Calculated properties

(110)-oriented zinc-blende Si0.5Ge0.5 surface (#216), hydrogen-terminated film, 9.8 Å thick by DFT (PBEsol) -> distance between the film's outermost nuclei other than H 7.779 Å, shortest distance between two atoms other than H 2.382 Å